Calculated properties

Si (elemental silicon), complex of the vanadium interstitial and Au on a lattice site, charge 0, spin 1, about C3v symmetry, nucleus: Si with 3 Si at 2.34 to 2.41 Å, 1 Au at 2.44 Å and 1 V at 2.74 Å, 2.74 Å from the atom with the most spin, mean of 3 alike by DD-PBE0 on HSE06 geometries (remark: the isotropic part lacks core polarization) → Fermi-contact hyperfine coupling a for silicon-29 24.1 MHz, anisotropic part b of the silicon-29 hyperfine interaction (where A∥ = a + 2b) 3.23 MHz